{"formula": "MoOs3Si4", "sg": "R3", "case": "spin-orbit: if heavy", "xc": "the Boltzmann equation for a metal (on r²SCAN's electron-phonon coupling, with PBEsol's spin-orbit correction)", "electron-phonon resistivity ρe-ph at room temperature [μΩ·cm]": 113.65, "electrical resistivity due to phonon scattering at room temperature in the direction of highest conductivity (r²SCAN plus any spin-orbit coupling correction) [μΩ·cm]": 113.28, "resistivity anisotropy ρ_max/ρ_min (r2SCAN, with any spin-orbit correction)": 1.01, "electron mean free path at room temperature [nm]": 1.9, "Drude momentum relaxation time of electrons at room temperature in r2SCAN, with any spin-orbit coupling correction included [fs]": 6.5, "r2SCAN square-wire resistivity ρ (w = 8 nm, T = 300 K, any SOC correction included) [μΩ·cm]": 136.0}
{"formula": "CoNiPt", "sg": "Ama2", "xc": "phonons alone in PBEsol, with the spins held in order, at 300 K", "electron-phonon resistivity ρe-ph at room temperature [μΩ·cm]": 4.40, "electronic mean free path ℓ (300 K, phonon scattering only) [nm]": 43.9}
{"formula": "Zr2CN", "sg": "R-3m", "case": "spin-orbit: if heavy", "xc": "phonons alone in r²SCAN, at 300 K", "electron-phonon resistivity ρe-ph at room temperature [μΩ·cm]": 12.76, "electron mean free path λ at room temperature (r2SCAN, with any SOC correction) [nm]": 8.7}
{"formula": "MoCrC2", "sg": "P-6m2", "case": "spin-orbit: if heavy", "xc": "phonons alone in r²SCAN, at 300 K", "electron-phonon resistivity ρe-ph at room temperature [μΩ·cm]": 11.15, "electron mean free path λ at room temperature (r2SCAN, with any SOC correction) [nm]": 15.5}
{"formula": "Fe2NiH", "sg": "I4mm", "xc": "phonons alone in PBEsol, with the spins held in order, at 300 K", "electron-phonon resistivity ρe-ph at room temperature [μΩ·cm]": 5.94, "electronic mean free path ℓ (300 K, phonon scattering only) [nm]": 30.4}
{"formula": "Cr4C3N", "sg": "P-6m2", "case": "spin-orbit: if heavy", "xc": "phonons alone in r²SCAN, at 300 K", "electron-phonon resistivity ρe-ph at room temperature [μΩ·cm]": 7.81, "electron mean free path λ at room temperature (r2SCAN, with any SOC correction) [nm]": 22.4}
{"formula": "LiTiB4", "sg": "P6/mmm", "case": "spin-orbit: if heavy", "xc": "phonons alone in r²SCAN, at 300 K", "electron-phonon resistivity ρe-ph at room temperature [μΩ·cm]": 13.69, "electron mean free path λ at room temperature (r2SCAN, with any SOC correction) [nm]": 11.9}
{"formula": "Sr7YO8", "sg": "Fm-3m", "case": "spin-orbit: if heavy", "xc": "phonons alone in r²SCAN, at 300 K", "electron-phonon resistivity ρe-ph at room temperature [μΩ·cm]": 34.16, "electron mean free path λ at room temperature (r2SCAN, with any SOC correction) [nm]": 10.4}
{"formula": "ZrBeB", "sg": "P-6m2", "case": "spin-orbit: if heavy", "xc": "phonons alone in r²SCAN, at 300 K", "electron-phonon resistivity ρe-ph at room temperature [μΩ·cm]": 13.34, "electron mean free path λ at room temperature (r2SCAN, with any SOC correction) [nm]": 7.9}
{"formula": "Mn3CoB4", "sg": "Cmc2_1", "xc": "phonons alone in PBEsol, with the spins held in order, at 300 K", "electron-phonon resistivity ρe-ph at room temperature [μΩ·cm]": 134.44, "electronic mean free path ℓ (300 K, phonon scattering only) [nm]": 1.8}
{"formula": "Co4Ni4Pd", "sg": "I4/mmm", "xc": "phonons alone in PBEsol, with the spins held in order, at 300 K", "electron-phonon resistivity ρe-ph at room temperature [μΩ·cm]": 2.34, "electronic mean free path ℓ (300 K, phonon scattering only) [nm]": 65.4}
{"formula": "CaCu2Si", "sg": "P6_3/mmc", "case": "spin-orbit: if heavy", "xc": "phonons alone in r²SCAN, at 300 K", "electron-phonon resistivity ρe-ph at room temperature [μΩ·cm]": 12.35, "electron mean free path λ at room temperature (r2SCAN, with any SOC correction) [nm]": 11.7}